2H-SiC [P63mc], (10-10) surface, 8.0 Å film, hydrogen-capped; PBEsol (remark: doubtful: it includes the strain energy of another functional's geometry); E_surf with the bulk solid and H2 molecules as reference states: 0.000 J/m2
2H-Si0.5Ge0.5, (11-20) slab, 7.9 Å film, hydrogen-capped; r2SCAN; E_surf with the bulk solid and H2 molecules as reference states: 0.242 J/m2
tetragonal Ge2Si [I-4m2], (1 0 0) slab, 8.0 Å film, hydrogen-capped; revPBE (remark: doubtful: it includes the strain energy of another functional's geometry); E_surf with the bulk solid and H2 molecules as reference states: 0.238 J/m2
SnSi2 [I-4m2], (100) surface, 6.2 Å film, hydrogen-capped; PBE; E_surf with the bulk solid and H2 molecules as reference states: 0.200 J/m2
C [Fd-3m], (110) surface, 12.6 Å film, hydrogen-capped; PET-OMAD-S (machine-learned potential); E_surf with the bulk solid and H2 molecules as reference states: -0.863 J/m2
orthorhombic Si5Sn [Imm2], (0 1 0) slab, 5.9 Å film, hydrogen-capped; PBE (remark: doubtful: it includes the strain energy of another functional's geometry); E_surf with the bulk solid and H2 molecules as reference states: 0.138 J/m2
trigonal ordered Si0.5Ge0.25Sn0.25 [P3m1], (11-20) slab, 6.1 Å film, hydrogen-capped; PBEsol; E_surf with the bulk solid and H2 molecules as reference states: 0.218 J/m2
Ge3Si [R3m], (11-20) surface, 6.0 Å film, hydrogen-capped; PET-OMat-S (machine-learned potential); E_surf with the bulk solid and H2 molecules as reference states: 0.196 J/m2
orthorhombic ordered Sn0.25Si0.25Ge0.5 [Pmn2_1], (1 0 0) slab, 10.3 Å film, hydrogen-capped; PBE (remark: doubtful: it includes the strain energy of another functional's geometry); E_surf with the bulk solid and H2 molecules as reference states: 0.276 J/m2
orthorhombic Ge5Sn [Imm2], (0 1 0) slab, 6.2 Å film, hydrogen-capped; WC (remark: doubtful: it includes the strain energy of another functional's geometry); E_surf with the bulk solid and H2 molecules as reference states: 0.254 J/m2
trigonal GeSi2 [P3m1], (11-20) slab, 7.8 Å film, hydrogen-capped; PBEsol; E_surf with the bulk solid and H2 molecules as reference states: 0.218 J/m2
orthorhombic GeSiSn [Imm2], (1 0 0) slab, 4.1 Å film, hydrogen-capped; PBEsol; E_surf with the bulk solid and H2 molecules as reference states: 0.260 J/m2
rhombohedral ordered Sn0.5Ge0.25Si0.25 [R3m], (11-20) slab, 8.5 Å film, hydrogen-capped; MACE-MPA-0 (machine-learned potential); E_surf with the bulk solid and H2 molecules as reference states: 0.120 J/m2
diamond-cubic Ge [Fd-3m], (111) surface, 10.0 Å film, hydrogen-capped; PBE; E_surf with the bulk solid and H2 molecules as reference states: 0.293 J/m2
zinc blende Sn0.5Ge0.5, (1 1 0) slab, 6.6 Å film, hydrogen-capped; RPBE (remark: doubtful: it includes the strain energy of another functional's geometry); E_surf with the bulk solid and H2 molecules as reference states: 0.307 J/m2
Sn2Ge3 [C2/m], (100) surface, 12.5 Å film, hydrogen-capped; vdW-DF-C09 (remark: doubtful: it includes the strain energy of another functional's geometry); E_surf with the bulk solid and H2 molecules as reference states: 0.440 J/m2